{"compound": "MgZn5S6", "space_group": "No. 156", "method": "DFT (PBEsol)", "density [g/cm³]": 3.809, "mean distance to the nearest neighbour [Å]": 2.327, "lattice constant a [Å]": 3.817, "lattice constant c [Å]": 18.78, "mean distance from the Mg site to its 4 nearest neighbours [Å]": 2.405}